First-principles data

* ZnSiN2 (space group R3m), +1% biaxial strain parallel to (0001): DFT (PBE) εzz (z normal to the (0001) plane) -0.469 %
* 1H-CaAlSi (space group P-6m2), +1% biaxial strain parallel to (0001): DFT (PBE) εzz (z normal to the (0001) plane) -0.471 %